Task: estimate the r2SCAN+rVV10 result for RePTe (space group Pmn21).
Answer: formation energy -0.14 eV/atom